Computed values

We ran PBEsol ΔSCF on r²SCAN+rVV10 geometries on a surface Si atom (bonded to O and 2 C, and to O of the adsorbate; 1.3 Å below the adsorbate-free surface's top heavy atom) beside reacted MeCHO (turned into C3H7O (with CH3 from the slab, on Si)) on (101) face of alpha-cristobalite SiO2 with 2.4 O-bound trimethylsilyl groups and 2.4 OH groups per square nanometre (adsorbate coverage of 0.61 per nm²) (remark: its lab check passed, but had no case like this; one of several forms of this termination; other products may be lower) and found that its core-level Si 2p3/2 binding energy (from the vacuum level of the adsorbate-free surface, calibrated to one measured line) is 106.43 eV and its core-level Si 2p3/2 binding-energy shift (relative to the substrate's own line) is -1.16 eV.
When a surface Si atom (bonded to 3 Si, and to O of the adsorbate; 1.4 Å below the adsorbate-free surface's top heavy atom) beside reacted AlMe2(OiPr) (turned into C5H13AlFO (with F from the slab, on Si)) on (2×1)-reconstructed Si(100) surface with each dimer atom capped by one F (adsorbate coverage of 0.85 per nm²) is calculated with PBEsol ΔSCF on r²SCAN+rVV10 geometries (remark: its lab check passed, but had no case like this; other products may be lower), the core-level Si 2p3/2 binding energy (from the vacuum level of the adsorbate-free surface, calibrated to one measured line) is 106.69 eV and the core-level Si 2p3/2 binding-energy shift (relative to the substrate's own line) is 1.06 eV.